First-principles data

| Compound | System | Theory | Remark | Equilibrium charge state with E$_{F}$ = E$_{VBM}$ of In$_{0.5}$Ga$_{0.5}$As [e] | Charge state with the lowest formation energy for E$_{F}$ at the CBM of In$_{0.5}$Ga$_{0.5}$As [e] |
|---|---|---|---|---|---|
| As dangling bond (backed by one As, one Ga and one In) with added Cl near the interface of Al2O3 on As-terminated In0.5Ga0.5As(001) | 0.9 Å into the In0.5Ga0.5As from interface 1, the upper As-terminated (001) face of In0.5Ga0.5As against Al2O3 | r2SCAN meta-GGA | one site in one model; shallow levels aren't counted; a lower structure may be missing; the passivant doesn't stay bonded at the defect; the defect moves or rebonds away from this site | -1 | -2 |